First-principles data

- CrPd14Te [P4/mmm, no. 123], neutral palladium monovacancy (site 5 of 5), 32-atom supercell: GGA-PBEsol mean outward displacement of first-shell atoms from the defect site -0.049 Å, max. displacement of host atoms 0.104 Å
- cobalt phosphosulfide (CoPS) [Pmn21, no. 31], (010) surface, slab thickness = 4.4 Å: r²SCAN WF 5.26 eV
- MnAgZn [P4/nmm, no. 129]: PET-OMat-S (machine-learned potential) (remark: without LO-TO splitting) top zone-centre optical mode 284 cm-1
- Pd3Ni3Ge2Si(10-10) surface [P-62m, no. 189], slab thickness = 10.7 Å: r2SCAN+rVV10 (remark: doubtful: it includes the strain energy of another functional's geometry) surface energy per unit area 1.88 J/m^2
- silver phosphate (Ag3PO4) [R3c, no. 161], arsenic on the phosphorus site, 1 out of 8: r²SCAN substitution energy 3.81 eV
- Sc2TeSe [P63/mmc, no. 194], iodine on the tellurium site, 1 out of 8: HSE06 substitution energy 1.35 eV
- W2RuIr4Cu [P3m1, no. 156]: r2SCAN+SOC (remark: doubtful: it includes the strain energy of another functional's geometry) formation energy -0.08 eV atom⁻¹
- SnSi3 [Cm, no. 8], neutral interstitial copper atom, 40-atom simulation cell, Sn-rich chemical potentials: HSE06 (remark: doubtful: it includes the strain energy of another functional's geometry) defect formation energy 1.40 eV